{"compound": "Zr3Ta3Al2C4", "space_group": "#156", "system": "neutral Zr vacancy defect (Vac(Zr)) (site 3 of 3), 36-atom cell, from the pure elements", "method": "r2SCAN+SOC", "formation energy [eV]": 5.83}
{"compound": "AgInGeS4", "space_group": "#82", "system": "Se-for-S substitution (Se(S)), 1 in 20", "method": "HSE", "calculated widest gap near the Fermi level [eV]": 2.640, "calculated gap between filled and empty levels [eV]": 2.640}